{"formula": "ordered Hf₁.₅Ti₀.₅CS", "sg": "P3̄m1, trigonal", "case": "+1.2% (0001) biaxial strain", "xc": "PET-OMAD-S (machine-learned potential)", "E_strained − E_unstrained [meV per atom]": 4.189, "direction-averaged in-plane stress σ_ip (positive for tension) [GPa]": 3.958}
{"formula": "VTiAs₂", "sg": "Pmc2₁, orthorhombic", "xc": "DFT-r2SCAN", "Debye characteristic temperature from elastic data [K]": 443.9}
{"formula": "Ag₅Li₃", "sg": "P4/mmm, tetragonal", "case": "at a pressure of 3 GPa", "xc": "WC", "mean atomic volume [Å³/atom]": 16}
{"formula": "BaNi3Si", "sg": "P4/nmm", "case": "on the lattice of BaAu3Si", "xc": "DFT-PBEsol", "electronic density of states near the Fermi level (within about 0.2 eV) [states/eV per atom]": 1.253, "electron spin polarization in an energy window around E_F [%]": -10.51, "stiffness matrix element C11 [GPa]": 22.18, "stiffness matrix element C12 [GPa]": 26.41, "stiffness matrix element C13 [GPa]": 3.03, "stiffness matrix element C33 [GPa]": -28.54}
{"formula": "GeSnC", "sg": "P3̄m1, trigonal", "xc": "rSCAN", "electronic density of states near the Fermi level (within about 0.2 eV) [states/eV per atom]": 0.109}
{"formula": "Y2CuAgSe4", "sg": "Pm", "xc": "MACE-MPA-0 (machine-learned potential)", "Voigt–Reuss–Hill shear modulus [GPa]": 19.61, "modulus of elasticity (Hill average) [GPa]": 52.77, "polycrystalline Poisson's ratio ν (Hill average)": 0.345, "speed of sound (longitudinal, polycrystalline) [km s⁻¹]": 3.899, "polycrystalline transverse sound velocity [km s⁻¹]": 1.895, "Debye characteristic temperature from elastic data [K]": 216.0}
{"formula": "Sc₂Ag", "sg": "I4/mmm, tetragonal", "xc": "PET-OMat-S (machine-learned potential)", "mean atomic volume [Å³/atom]": 22}
{"formula": "Ta₃W", "sg": "Immm, orthorhombic", "case": "shear strain of +3.6% between the [100] and [010] directions", "xc": "PET-MAD-S 1.6 (machine-learned potential)", "E_strained − E_unstrained [meV per atom]": 3.937, "shear stress [GPa]": 2.063}
{"formula": "LaAu2ScO4", "sg": "C2/m", "xc": "DFT-PBEsol", "CBM effective mass [m_0]": 0.39}
{"formula": "ScMnGe", "sg": "I4/mmm, tetragonal", "xc": "DFT-PBEsol", "magnetization M [μ_B/atom]": 0.5}
{"formula": "AsTe", "sg": "Fm3̄m, cubic", "case": "[001] axis strained by +1%, remaining dimensions unchanged", "xc": "DFT-HSE06", "computed VBM–CBM gap [eV]": 0.0}
{"formula": "Pd6NiAu", "sg": "P4/mmm", "case": "spins alternating (110) planes", "xc": "DFT-r2SCAN", "remark": "doubtful", "magnetization M [μ_B/atom]": 0.0}
{"formula": "MnSTe", "sg": "F4̄3m, cubic", "xc": "PET-OMat-S (machine-learned potential)", "bulk modulus B [GPa]": 53}
{"formula": "Hf₅Fe₄Al", "sg": "P4/mmm, tetragonal", "xc": "DFT-r2SCAN", "remark": "doubtful", "lowest zone-center optical phonon frequency (negative if imaginary) [cm⁻¹]": 46.85}
{"formula": "ordered LiMg₀.₅Cd₀.₅Sb", "sg": "P4̄m2, tetragonal", "xc": "DFT (LDA)", "remark": "without LO-TO splitting", "maximum zone-center phonon frequency (no LO-TO splitting) [cm⁻¹]": 333}
{"formula": "MnIr₂Zn", "sg": "Fm3̄m, cubic", "xc": "DFT-PBEsol", "remark": "not the ground state", "stiffness matrix element C12 [GPa]": 239.5, "stiffness matrix element C44 [GPa]": 169.7, "maximum spin magnetic moment on a single atom [Bohr magnetons]": 2.894, "polycrystalline Poisson's ratio ν (Hill average)": 0.347}